Calculated properties

compound; system; method; Cl-Si separation at the saddle point (bond formed in the reaction) [Å]; Ge-F separation at the saddle point (bond formed in the reaction) [Å]; germanium-chlorine distance in the transition-state geometry, for the bond that breaks [Å]; fluorine-silicon distance in the transition-state geometry, for the bond that breaks [Å]; lower limit of the imaginary vibrational frequency at the transition state [cm⁻¹]
α-cristobalite SiO2(101) with 4.9 F per nm²; ligand transfer F* + GeCl4 → Cl* + GeFCl3, which hands Cl to a top Si atom (originally bonded to 3 O and 1 F), 1.63 nm² cell; r²SCAN+rVV10; 2.20; 1.96; 2.43; 1.96; 100